DFT results

formula & space group & case & theory & remark & result \\
\hline
Rb₂GeClBr₅ & I4mm & under biaxial strain of +0.8% in the (001) plane & DFT-r2SCAN & - & energy relative to the unstrained cell 0.192 meV/atom; mean in-plane stress, positive in tension 0.151 GPa \\
KCl2 & C2/m & - & rev-vdW-DF2 & - & volume 31.2 Å³ per atom \\
NiVO4 & P2/c & at 1.5 GPa & DFT-r2SCAN & - & density of states within about 0.4 eV of the Fermi level 0.298 states/eV per atom; spin polarisation near the Fermi level 81.23 %; largest spin moment on one atom 0.917 μB \\
AgTlTe2 & I-42d & - & PET-OMat-S (machine-learned potential) & - & elastic constant C44 17.45 GPa; Poisson's ratio (Hill average) 0.337; longitudinal speed of sound in a polycrystal 2.735 km/s; transverse speed of sound in a polycrystal 1.355 km/s; elastic Debye temperature 136.7 K \\
Sr₂TeI₂ & R3̄m & - & DFT (LDA) & without LO-TO splitting & highest zone-center phonon frequency 162 cm⁻¹ \\
LN-type ZnSnO₃ & - & under biaxial strain of +1.5% in the (112̄0) plane, other dimensions fixed & PBEsol+D3(BJ) & doubtful & hole mass (harmonic mean over directions) 2.677 m_e \\
RhNi₂Sn & P4/mmm & - & PET-OMat-S (machine-learned potential) & - & bulk modulus 173 GPa \\
NiFe₃O₆ & Cmmm & - & MS0 & - & net magnetic moment 0.53 μB per atom \\
ordered MgS₀.₂₅Se₀.₅Te₀.₂₅ & C2 & - & BLYP & doubtful: it includes the strain energy of another functional's geometry & formation energy -1.38 eV per atom \\
B₄NP₂As & P3m1 & - & DFT-HSE06 & - & calculated smallest direct gap 0.597 eV; hole mass (harmonic mean over directions) 0.298 m_e \\
Zr8C4O & P-4m2 & +1% biaxial strain in the (001) plane & DFT (LDA) & - & density of states within about 0.4 eV of the Fermi level 0.569 states/eV per atom \\
TaAu₂ & Cmmm & - & DFT-r2SCAN & - & formation energy 0.12 eV per atom \\